Calculations on SrIr2Si2 (I4/mmm) with hybrid DFT (HSE06) yield a computed band gap of 0.00 eV.
With hybrid DFT (HSE06), we obtain for the (100) Pd$_3$Au$_2$AgSn$_6$ surface (C2/m) (19.8 Å film) a computed band gap of 0.00 eV.
With HISS, we obtain for MgIn$_2$Po$_4$ (I$\bar{4}$2m) a computed band gap of 0.74 eV.
With HSE12, we obtain for the (101) Nb$_4$ZnSi surface (P4/mcc) (7.8 Å film) a computed band gap of 0.00 eV.
With HSE12s, we obtain for La2Pd6B (P-3m1) a computed band gap of 0.00 eV.
Calculations on MgSc5Ni4 (P4/mmm) with hybrid DFT (HSE06) yield a computed band gap of 0.00 eV.
Calculations on Rb$_2$GeClI$_3$ (Immm) with evGW0@r²SCAN yield a computed band gap of 1.95 eV.
Calculations on TaNiCu (P-6m2) with hybrid DFT (HSE06) yield a computed band gap of 0.00 eV.
Calculations on CrTiCN (P4mm) with HSEsol yield a computed band gap of 0.00 eV.
With r²SCAN+D3(BJ), we obtain for USeO$_5$ (P2$_1$/m) a computed band gap of 2.35 eV.
Calculations on the (010) In$_2$VO$_5$ surface (Cmcm) (10.7 Å film) with DFT (r2SCAN) yield a computed band gap of 0.00 eV.
Calculations on Ti$_{12}$Sn$_3$Pb (Imm2) with vdW-DF-C09 yield a computed band gap of 0.00 eV.